| compound | symmetry | system | functional | remark | result |
|---|---|---|---|---|---|
| H-covered Ge(001)-2×1 | - | reaction H* + H* → H2(g) (recombinative desorption) at neighbouring atoms of two dimers in one row (Ge-H and Si-H), 2.56 nm² cell | transition-state theory on r2SCAN+rVV10 | this method missed its lab check on barriers | log10 of the rate constant in s⁻¹ at 300 °C -3.8; log10 of the rate constant in s⁻¹ at 400 °C -1.3; log10 of the rate constant in s⁻¹ at 500 °C 0.7 |
| HfAl₂O₅ (amorphous) | - | one triplet O2 molecule, diffusion bottleneck in a single cell, its center 1.74 Å from the closest atom of the guest-free glass, closest contact d(O–Al) = 1.92 Å | r2SCAN+rVV10 | not checked against measurements; a learned potential made the glass; bonds of the glass change; the search can miss sites where the gas takes an electron or reacts; for the intact gas, which may also react with the glass; what the saddle joins is unconfirmed; the gas is partly an ion, which semilocal DFT favours; some of the gas's spin passes to the glass; one of the path's saddles is unconfirmed, so the barrier may be too low; a lower path may be missing; the top is approximate, as no saddle converged | gas permeation barrier, taken as the maximum insertion energy along the easiest path through the glass with respect to the free gas 4.23 eV; activation energy for diffusion, from the most stable site to the top of the easiest path through the glass 4.05 eV; ZPE-corrected minus uncorrected permeation barrier 0.08 eV |
| Ta(NtBu)(NEt2)3 adsorbed on bare β-Ga2O3(010) | - | coverage 0.49 × 10¹⁴ cm⁻², molecular state | r2SCAN+rVV10 | not checked against measurements; the surface is metastable, as it has a lower form | adsorption energy E_ads (negative = exothermic) -4.09 eV |
| In-Ga-Zn oxide (amorphous, 1:1:4 metal atomic ratio) | - | Zn atom (bonded to 5 O; 3.80 Å from the defect) at interstitial H (charge -1; as a hydroxyl; nearest metals Zn at 2.5 Å, Zn at 2.5 Å, Zn at 2.5 Å, Zn at 2.8 Å and Ga at 3.2 Å) | LAK on r2SCAN geometries | such values missed their lab check; a learned potential made the glass; it may ionize in a larger cell; metals trap two of the electrons, and in HSE06 such forms are almost never as stable as charge +1 | zinc-67 quadrupolar coupling C_Q 18.1 MHz |
| alpha-Al₂O₃ | - | oxygen divacancy (V_O–V_O), overall spin moment 0 μB when the defect charge is 0, 1 μB when it is -1 | r²SCAN | such barriers missed their lab check, and real ones can be far lower | classical electron trapping barrier from configuration-coordinate potential energy curves, defect charge 0 before capture 0.01 eV; Marcus activation energy for electron capture by the defect in charge state 0 0.02 eV |
| fluorinated monoclinic HfO2(001), with 7.6 bridging F per nm² | - | surface Hf atom (bonded to 4 O and 2 F, and to F of the adsorbate; 1.1 Å below the adsorbate-free surface's top heavy atom) beside intact adsorbed CF4, coverage 0.95 per nm² | PBEsol ΔSCF on r2SCAN+rVV10 geometries | its lab check passed, but had no case like this; one of several forms of this termination; the surface is metastable, as it has a lower form; its calibration, in a metal, may not carry over; less sure for a transition metal in a compound | Hf 4f7/2 binding energy (referenced to the vacuum level of the adsorbate-free surface, calibrated to one measured line) 22.38 eV |
| Ru | P6₃/mmc, no. 194 | ordered alloy with Cd substituting for 1 of 16 Ru atoms, cell formula Ru₁₅Cd, SG P6̄m2, charge 0, tensile axis [0001], other σij = 0 | GGA-PBEsol | - | true stress at 1% elongation 4.86 GPa; true stress at 2.5% elongation 11.6 GPa; true stress at 5% elongation 21.1 GPa; true stress at 7.5% elongation 27.9 GPa; true stress at 10% elongation 31.3 GPa; true stress at 12.5% elongation 32.5 GPa |
| fully OH-passivated Si(111) (one group on each first-layer atom) | - | band of the bend of OH bonded to Si (5 modes per cell) at the reacting site before the step O-H* + MoO2Cl2 → O-MoO2Cl* + HCl, slab model with a cell area of 1.2 nm² | GGA-PBEsol | an idealized termination | harmonic vibrational frequency (intensity-weighted average) 905 1/cm |
| Ga dangling bond (backed by three N) with added SH near the interface of Al2O3 on Al0.25Ga0.75N(0001) | - | 0.8 Å from the Al₂O₃/Ga-face Al₀.₂₅Ga₀.₇₅N(0001) interface (interface 1), on the Al₀.₂₅Ga₀.₇₅N side | HSE | one site in one model; the site was built around H, so may be tight; a lower structure may be missing; the passivant also bonds to other atoms; a nearby site is lower; a lower state of another sort isn't counted; its depth differs with its charge; not checked against measurements | binding energy relative to the gas-phase SH radical (positive when bound), Fermi energy at the VBM of Al₀.₂₅Ga₀.₇₅N 0.79 eV |
| gas-phase oxidative addition of SiH₂Cl₂ at Ir(hfac)(CO)₂ to form Ir(SiH₂Cl)(hfac)Cl(CO)₂ | - | hfac: hexafluoroacetylacetonate | PBE0-D3(BJ)//ωB97X-D3(BJ) | the same calculation in ωB97M-V missed its lab check on activation energies | enthalpy barrier at 298 K with respect to the free reactants on the singlet potential energy surface 81.5 kJ mol⁻¹ |
| Pca2₁ HfO₂ with 6.25% Al on cation sites and 3.12% H on anion sites | - | fully relaxed, single Hf₃₀Al₂O₆₂H₂ SQS | r²SCAN | - | tr(ε^S)/3 (static, relative) 21.7; static dielectric constant along the long a axis at fixed strain 18.7; clamped static relative permittivity along b 23.7; static dielectric constant along the polar c axis at fixed strain 22.8 |
| Ir-segregated Mo(001)/TiN(001) coincidence interface | - | 1 solute per 0.79 nm², 8:9 surface unit cell match, twist angle 45°, TiN strain -0.7% and -0.7% | r²SCAN | this method missed its lab check; an idealized interface, with no sites tried inside the TiN; may not be fully relaxed | Rice-Wang strengthening energy per solute atom (positive = strengthening, negative = embrittling), solute remaining on the Mo surface 1.33 eV; change in work of separation per unit area (solute on the Mo fracture surface) 0.27 J/m^2 |